r2SCAN run on Sr3Ga3SbSi2O14 (P321) finished: piezoelectric stress coefficient e33 maximized over crystal orientation = 0.41 C/m², maximum longitudinal piezoelectric coefficient d33* = 4.7 pC/N, highest shear-mode piezoelectric charge coefficient = 9.4 pC/N, absolute value of the hydrostatic piezoelectric modulus dh = 0.0 pC/N, max. longitudinal piezo voltage constant g = 47.7 mV m/N, highest thickness coupling coefficient k_t² = 1.1 %
r2SCAN run on Ag2MgGeS4 (I-4) finished: piezoelectric stress coefficient e33 maximized over crystal orientation = 0.36 C/m², maximum longitudinal piezoelectric coefficient d33* = 8.9 pC/N, highest shear-mode piezoelectric charge coefficient = 19.1 pC/N, absolute value of the hydrostatic piezoelectric modulus dh = 0.0 pC/N, max. longitudinal piezo voltage constant g = 115 mV m/N, highest thickness coupling coefficient k_t² = 2.0 %
r2SCAN+rVV10 and r2SCAN run on NO3Br (P212121) finished: piezoelectric stress coefficient e33 maximized over crystal orientation = 0.08 C/m², maximum longitudinal piezoelectric coefficient d33* = 3.2 pC/N, highest shear-mode piezoelectric charge coefficient = 19.1 pC/N, absolute value of the hydrostatic piezoelectric modulus dh = 0.0 pC/N, max. longitudinal piezo voltage constant g = 46.4 mV m/N, highest thickness coupling coefficient k_t² = 0.3 %
r2SCAN run on CaSiTeO6 (P312) finished: piezoelectric stress coefficient e33 maximized over crystal orientation = 0.20 C/m², maximum longitudinal piezoelectric coefficient d33* = 1.3 pC/N, highest shear-mode piezoelectric charge coefficient = 3.9 pC/N, absolute value of the hydrostatic piezoelectric modulus dh = 0.0 pC/N, max. longitudinal piezo voltage constant g = 15.3 mV m/N, highest thickness coupling coefficient k_t² = 0.1 %
r2SCAN+rVV10 and r2SCAN run on TiS2 (P63mc) finished: piezoelectric stress coefficient e33 maximized over crystal orientation = 0.14 C/m², maximum longitudinal piezoelectric coefficient d33* = 3.5 pC/N, highest shear-mode piezoelectric charge coefficient = 3.3 pC/N, absolute value of the hydrostatic piezoelectric modulus dh = 3.7 pC/N, max. longitudinal piezo voltage constant g = 56.8 mV m/N, highest thickness coupling coefficient k_t² = 0.8 %
r2SCAN run on MgCd2S3 (Cmc21) finished: piezoelectric stress coefficient e33 maximized over crystal orientation = 0.48 C/m², maximum longitudinal piezoelectric coefficient d33* = 9.8 pC/N, highest shear-mode piezoelectric charge coefficient = 14.3 pC/N, absolute value of the hydrostatic piezoelectric modulus dh = 0.1 pC/N, max. longitudinal piezo voltage constant g = 122 mV m/N, highest thickness coupling coefficient k_t² = 3.2 %
r2SCAN run on Zn4Se3S (R3m) finished: piezoelectric stress coefficient e33 maximized over crystal orientation = 0.05 C/m², maximum longitudinal piezoelectric coefficient d33* = 0.5 pC/N, highest shear-mode piezoelectric charge coefficient = 0.7 pC/N, absolute value of the hydrostatic piezoelectric modulus dh = 0.2 pC/N, max. longitudinal piezo voltage constant g = 6.2 mV m/N, highest thickness coupling coefficient k_t² = 0.0 %
r2SCAN run on Zr3GeO8 (I-42m) finished: piezoelectric stress coefficient e33 maximized over crystal orientation = 1.96 C/m², maximum longitudinal piezoelectric coefficient d33* = 31.6 pC/N, highest shear-mode piezoelectric charge coefficient = 78.9 pC/N, absolute value of the hydrostatic piezoelectric modulus dh = 0.0 pC/N, max. longitudinal piezo voltage constant g = 104 mV m/N, highest thickness coupling coefficient k_t² = 6.1 %
r2SCAN run on Mg4P6ON12 (I-43m) finished: piezoelectric stress coefficient e33 maximized over crystal orientation = 0.23 C/m², maximum longitudinal piezoelectric coefficient d33* = 1.2 pC/N, highest shear-mode piezoelectric charge coefficient = 2.0 pC/N, absolute value of the hydrostatic piezoelectric modulus dh = 0.0 pC/N, max. longitudinal piezo voltage constant g = 17.3 mV m/N, highest thickness coupling coefficient k_t² = 0.3 %
r2SCAN+rVV10 and r2SCAN run on Zr(H2PO4)(PO4)·2H2O (P21) finished: piezoelectric stress coefficient e33 maximized over crystal orientation = 0.14 C/m², absolute value of the hydrostatic piezoelectric modulus dh = 1.6 pC/N
r2SCAN run on CdAl4As4S (R3m) finished: piezoelectric stress coefficient e33 maximized over crystal orientation = 0.12 C/m², maximum longitudinal piezoelectric coefficient d33* = 0.8 pC/N, highest shear-mode piezoelectric charge coefficient = 1.0 pC/N, absolute value of the hydrostatic piezoelectric modulus dh = 0.7 pC/N, max. longitudinal piezo voltage constant g = 9.2 mV m/N, highest thickness coupling coefficient k_t² = 0.1 %
r2SCAN run on RbGa3(SeO3)2F6 (P63mc) finished: piezoelectric stress coefficient e33 maximized over crystal orientation = 0.22 C/m², maximum longitudinal piezoelectric coefficient d33* = 5.5 pC/N, highest shear-mode piezoelectric charge coefficient = 12.3 pC/N, absolute value of the hydrostatic piezoelectric modulus dh = 3.8 pC/N, max. longitudinal piezo voltage constant g = 76.1 mV m/N, highest thickness coupling coefficient k_t² = 1.1 %
r2SCAN run on Cu2ZnZrS4 (I-42m) finished: piezoelectric stress coefficient e33 maximized over crystal orientation = 0.16 C/m², maximum longitudinal piezoelectric coefficient d33* = 3.3 pC/N, highest shear-mode piezoelectric charge coefficient = 6.1 pC/N, absolute value of the hydrostatic piezoelectric modulus dh = 0.0 pC/N, max. longitudinal piezo voltage constant g = 33.3 mV m/N, highest thickness coupling coefficient k_t² = 0.2 %
r2SCAN run on CdZnGe2As4 (I-4) finished: piezoelectric stress coefficient e33 maximized over crystal orientation = 0.10 C/m², maximum longitudinal piezoelectric coefficient d33* = 1.1 pC/N, highest shear-mode piezoelectric charge coefficient = 4.4 pC/N, absolute value of the hydrostatic piezoelectric modulus dh = 0.0 pC/N, max. longitudinal piezo voltage constant g = 7.6 mV m/N, highest thickness coupling coefficient k_t² = 0.1 %
r2SCAN+U and HSE06 run on Mg2ScWO6 (P1) finished: piezoelectric stress coefficient e33 maximized over crystal orientation = 1.16 C/m², maximum longitudinal piezoelectric coefficient d33* = 6.6 pC/N, highest shear-mode piezoelectric charge coefficient = 10.3 pC/N, absolute value of the hydrostatic piezoelectric modulus dh = 1.9 pC/N, max. longitudinal piezo voltage constant g = 37.6 mV m/N, highest thickness coupling coefficient k_t² = 2.7 %
r2SCAN run on BiGaO3 (R3c) finished: piezoelectric stress coefficient e33 maximized over crystal orientation = 5.13 C/m², maximum longitudinal piezoelectric coefficient d33* = 189 pC/N, highest shear-mode piezoelectric charge coefficient = 374 pC/N, absolute value of the hydrostatic piezoelectric modulus dh = 27.6 pC/N, max. longitudinal piezo voltage constant g = 150 mV m/N, highest thickness coupling coefficient k_t² = 39.6 %
r2SCAN+U and HSE06 run on Mg2SnVO6 (P1) finished: piezoelectric stress coefficient e33 maximized over crystal orientation = 2.39 C/m², maximum longitudinal piezoelectric coefficient d33* = 11.9 pC/N, highest shear-mode piezoelectric charge coefficient = 14.3 pC/N, absolute value of the hydrostatic piezoelectric modulus dh = 4.5 pC/N, max. longitudinal piezo voltage constant g = 57.0 mV m/N, highest thickness coupling coefficient k_t² = 10.2 %
r2SCAN+U and HSE06 run on Sr2CoSi2O7 (P-421m) finished: piezoelectric stress coefficient e33 maximized over crystal orientation = 0.00 C/m², maximum longitudinal piezoelectric coefficient d33* = 0.1 pC/N, highest shear-mode piezoelectric charge coefficient = 1.9 pC/N, absolute value of the hydrostatic piezoelectric modulus dh = 0.0 pC/N, max. longitudinal piezo voltage constant g = 0.8 mV m/N, highest thickness coupling coefficient k_t² = 0.0 %
r2SCAN run on Mg2InPN4 (Pmn21) finished: piezoelectric stress coefficient e33 maximized over crystal orientation = 1.23 C/m², maximum longitudinal piezoelectric coefficient d33* = 6.1 pC/N, highest shear-mode piezoelectric charge coefficient = 8.4 pC/N, absolute value of the hydrostatic piezoelectric modulus dh = 0.1 pC/N, max. longitudinal piezo voltage constant g = 61.6 mV m/N, highest thickness coupling coefficient k_t² = 5.6 %
r2SCAN+rVV10 and r2SCAN run on CuScTe2 (R3m) finished: piezoelectric stress coefficient e33 maximized over crystal orientation = 0.43 C/m², maximum longitudinal piezoelectric coefficient d33* = 9.9 pC/N, highest shear-mode piezoelectric charge coefficient = 18.5 pC/N, absolute value of the hydrostatic piezoelectric modulus dh = 2.3 pC/N, max. longitudinal piezo voltage constant g = 51.1 mV m/N, highest thickness coupling coefficient k_t² = 1.1 %
r2SCAN run on YCuSnS3 (Ama2) finished: piezoelectric stress coefficient e33 maximized over crystal orientation = 1.08 C/m², maximum longitudinal piezoelectric coefficient d33* = 12.3 pC/N, highest shear-mode piezoelectric charge coefficient = 16.5 pC/N, absolute value of the hydrostatic piezoelectric modulus dh = 14.6 pC/N, max. longitudinal piezo voltage constant g = 78.1 mV m/N, highest thickness coupling coefficient k_t² = 8.8 %
r2SCAN and PBEsol+U run on La6MnSn2S14 (P3) finished: piezoelectric stress coefficient e33 maximized over crystal orientation = 1.37 C/m², maximum longitudinal piezoelectric coefficient d33* = 46.9 pC/N, highest shear-mode piezoelectric charge coefficient = 52.2 pC/N, absolute value of the hydrostatic piezoelectric modulus dh = 7.2 pC/N, max. longitudinal piezo voltage constant g = 156 mV m/N, highest thickness coupling coefficient k_t² = 10.9 %
r2SCAN run on β-LaSc3(BO3)4 (R32) finished: piezoelectric stress coefficient e33 maximized over crystal orientation = 0.97 C/m², maximum longitudinal piezoelectric coefficient d33* = 15.5 pC/N, highest shear-mode piezoelectric charge coefficient = 39.3 pC/N, absolute value of the hydrostatic piezoelectric modulus dh = 0.0 pC/N, max. longitudinal piezo voltage constant g = 94.4 mV m/N, highest thickness coupling coefficient k_t² = 2.6 %
r2SCAN run on AuGeP (C2) finished: piezoelectric stress coefficient e33 maximized over crystal orientation = 0.26 C/m², maximum longitudinal piezoelectric coefficient d33* = 2.0 pC/N, highest shear-mode piezoelectric charge coefficient = 4.8 pC/N, absolute value of the hydrostatic piezoelectric modulus dh = 0.2 pC/N, max. longitudinal piezo voltage constant g = 9.3 mV m/N, highest thickness coupling coefficient k_t² = 0.1 %